{"formula": "ordered In0.75Ga0.25As0.5Sb0.5", "sg": "Amm2", "xc": "DFT-PBEsol", "formation enthalpy [eV atom⁻¹]": -0.11}
{"formula": "Ru3Rh", "sg": "Imm2", "case": "(100)-oriented surface, 4.0 Å film", "xc": "hybrid DFT (HSE06)", "electron work function [eV]": 4.47}
{"formula": "güggenite (MgCu2O3)", "case": "Mg-site P, 1 in 8", "xc": "DFT (r2SCAN)", "mean density of states in a window of roughly ±0.4 eV centred on EF [states/eV per atom]": 0.428}
{"formula": "FeRuCo4Ga8", "sg": "P4/mmm", "xc": "DFT (r2SCAN)", "remark": "doubtful", "calculated density [g/cm3]": 8.374, "mean nearest-neighbour distance [angstrom]": 2.464, "a-axis lattice constant [angstrom]": 5.714, "c-axis length [angstrom]": 5.772, "mean nearest-neighbour (NN) distance of iron for a coordination number of 8 [angstrom]": 2.450, "mean nearest-neighbour (NN) distance of ruthenium for a coordination number of 8 [angstrom]": 2.516}
{"formula": "2H-NbSe2", "case": "Nb-site Sb, 1 in 8", "xc": "rVV10", "a-axis lattice constant [angstrom]": 3.569, "c-axis length [angstrom]": 12.91, "average distance from the dopant site to its 6 nearest neighbors [angstrom]": 2.814, "relative variation of the volume per atom [%]": 3.043}
{"formula": "TaPd3", "sg": "Pmmn", "case": "(100)-oriented surface, 4.5 Å film", "xc": "r²SCAN+SOC", "mean density of states in a window of roughly ±0.2 eV centred on EF [states/eV per atom]": 0.699}
{"formula": "Ba2SeH2", "sg": "P-3m1", "xc": "BLYP", "min. optical phonon freq. at Γ (imag. as negative) [1/cm]": 65.44}
{"formula": "InAl2As2Sb", "sg": "Pm", "case": "Sn substituting for In (next to 3 As and 1 Sb), 1 in 4", "xc": "hybrid DFT (HSE06)", "remark": "doubtful: it includes the strain energy of another functional's geometry", "substitutional energy [eV]": 1.33}